Nb2AlCo5 (space group C222) by DFT-r2SCAN → density of states within about 0.4 eV of the Fermi level 0.711 states/eV per atom, spin polarisation near the Fermi level -32.17 %, largest spin moment on one atom 1.554 μB, energy of mixing from NbAl3 and NbCo3 in the I4/mmm structure -5.991 meV/atom
Hf2NbS3Te3 (space group P3m1), Ta substituting for Nb, 1 in 4 by optB86b-vdW → density of states within about 0.4 eV of the Fermi level 0.437 states/eV per atom
YPd6Cu6 (space group C2/m) by DFT-HSE06 → density of states within about 0.4 eV of the Fermi level 0.234 states/eV per atom
VCr5 (space group Cmmm), neutral vacant Cr site (next to 8 Cr), 24-atom host supercell by DFT-r2SCAN → density of states within about 0.4 eV of the Fermi level 0.715 states/eV per atom
VTa3NbC5 (space group R3m), substitutional Mo on the Ta site (site 3 of 3), Mo doping level: 11.1% by DFT-r2SCAN → density of states within about 0.4 eV of the Fermi level 0.391 states/eV per atom
ScHf3Zn8 (space group P3m1) by N12 → density of states within about 0.4 eV of the Fermi level 0.912 states/eV per atom
Ta3Ru (space group P4/mmm), substitutional Ag on the Ru site, substituted fraction x = 1/8 by v2-sregTM → density of states within about 0.4 eV of the Fermi level 0.591 states/eV per atom
Ni3C (space group P6322), neutral C-on-Ni antisite, 24-atom cell by AM05 → density of states within about 0.4 eV of the Fermi level 0.701 states/eV per atom
Ca2Pd4SnGe3 (space group C222), substitutional Ga on the Ge site (4-fold site), substituted fraction x = 1/9 by DFT-PBEsol → density of states within about 0.4 eV of the Fermi level 0.466 states/eV per atom
La3Pt4Ge2 (space group C2/m), neutral vacant La site (site 2 of 2), 27-atom host supercell by DFT-r2SCAN → density of states within about 0.4 eV of the Fermi level 0.632 states/eV per atom
Ti2Fe4AlGa (space group Pmma), Hf substituting for Ti (14-fold site), 25% Hf by DFT-r2SCAN (remark: doubtful: the cells may be in different spin or electronic states, so their differences needn't come from the stated change) → density of states within about 0.4 eV of the Fermi level 0.595 states/eV per atom, spin polarisation near the Fermi level -20.83 %, net spin moment of the cell 11.44 μB, largest spin moment on one atom 2.296 μB
TaNbC2 (space group P-6m2), neutral native C interstitial, 32-atom host supercell by r²SCAN+SOC → density of states within about 0.4 eV of the Fermi level 0.335 states/eV per atom
GaAl2N2As (space group P1) by DFT-PBEsol → density of states within about 0.4 eV of the Fermi level 0.073 states/eV per atom
La2AsSe (space group R-3m), neutral interstitial O, 28-atom host supercell by DFT-PBEsol → density of states within about 0.4 eV of the Fermi level 0.337 states/eV per atom
Sr2IrO4 (space group I4/mmm) by DFT-r2SCAN → density of states within about 0.4 eV of the Fermi level 0.318 states/eV per atom, spin polarisation near the Fermi level -38.47 %
Ca5Ag (space group C2/m), neutral vacant Ag site, 36-atom host supercell by DFT-HSE06 → density of states within about 0.4 eV of the Fermi level 0.849 states/eV per atom
LaIn2Sn (space group P4/mmm), substitutional Ba on the La site, substituted fraction x = 1/8 by vdW-DF3-opt1 → density of states within about 0.4 eV of the Fermi level 0.537 states/eV per atom
Ti5Sn2 (space group C2/m), substitutional vanadium on the Ti site (site 1 of 3), substituted fraction x = 1/20 by DFT-HSE06 → density of states within about 0.4 eV of the Fermi level 0.454 states/eV per atom, net spin moment of the cell 0.001 μB, largest spin moment on one atom 2.571 μB
MgScNi (space group P31m) by r²SCAN+rVV10 → density of states within about 0.4 eV of the Fermi level 0.782 states/eV per atom
HfNb2VO8 (space group Cmmm), substitutional N on the O site (next to 1 Hf and 2 Nb), substituted fraction x = 1/16 by WC → density of states within about 0.4 eV of the Fermi level 0.349 states/eV per atom, spin polarisation near the Fermi level 82.30 %, net spin moment of the cell 4.992 μB, largest spin moment on one atom 1.952 μB
majindeite (Mg2Mo3O8), substitutional Si on the O site (next to 2 Mg and 2 Mo), substituted fraction x = 1/16 by DFT-PBEsol (remark: doubtful: the cells may differ in a second way, such as a distortion that only some of them made, so their differences needn't come from the stated change) → density of states within about 0.4 eV of the Fermi level 0.214 states/eV per atom
CaCo3B2 (space group P6/mmm), substitutional La on the Ca site, substituted fraction x = 1/6 by DFT-PBEsol → density of states within about 0.4 eV of the Fermi level 0.517 states/eV per atom
La2Cu9Mn3P7 (space group P-6) by DFT-r2SCAN (remark: not the ground state) → density of states within about 0.4 eV of the Fermi level 0.212 states/eV per atom, spin polarisation near the Fermi level -0.98 %, largest spin moment on one atom 4.146 μB
Sc3Ni4Ge2Si2 (space group Immm), neutral Si-on-Ge antisite, 33-atom host supercell by r²SCAN+rVV10 → density of states within about 0.4 eV of the Fermi level 0.476 states/eV per atom
Ti2Sn3SSe9 (space group P1), neutral S-on-Se antisite (site 8 of 9), 30-atom host supercell by MS-PBEl → density of states within about 0.4 eV of the Fermi level 0.317 states/eV per atom
Pd2Au7 (space group P-31m), substitutional Ni on the Au site (next to 6 Au and 6 Pd), substituted fraction x = 1/21 by DFT-HSE06 → density of states within about 0.4 eV of the Fermi level 0.324 states/eV per atom
HfZrGa6 (space group P4/mmm), Al substituting for Ga (next to 8 Ga and 4 Hf), 1 in 24 by DFT-r2SCAN → density of states within about 0.4 eV of the Fermi level 0.377 states/eV per atom
Ti2V2GeSi (space group P4mm), substitutional Zr on the vanadium site, substituted fraction x = 1/8 by HSE12s → density of states within about 0.4 eV of the Fermi level 0.498 states/eV per atom
Rb2TcF6 (space group P-3m1), neutral vacant Rb site, 27-atom host supercell by HSE12s (remark: doubtful: the average over energy may be far from the value at the Fermi level itself, and can even change the other way) → density of states within about 0.4 eV of the Fermi level 0.331 states/eV per atom
Ba3V2O3S4 (space group P6_3), substitutional Sc on the vanadium site (3-fold site), substituted fraction x = 1/4 by DFT (LDA) → density of states within about 0.4 eV of the Fermi level 0.206 states/eV per atom, spin polarisation near the Fermi level 65.85 %, net spin moment of the cell 1.555 μB, largest spin moment on one atom 0.821 μB
LaSc3Zn4 (space group P4/mmm) by DFT-r2SCAN → density of states within about 0.4 eV of the Fermi level 0.834 states/eV per atom
Ba3AlSn2O9 (space group P-3m1), neutral vacant Sn site, 30-atom host supercell by DFT-PBEsol → density of states within about 0.4 eV of the Fermi level 0.848 states/eV per atom